At the r2SCAN+D3(BJ) level, trigonal Hf3S2Se2Te2 (P3m1) (+3.6% shear strain between [1-100] and [0001]) shows a mean nearest-neighbour (NN) spacing of 2.652 Å, a d_min(Hf–first shell) of 2.529 Å and a longest Hf bond length in the first coordination shell of 2.870 Å.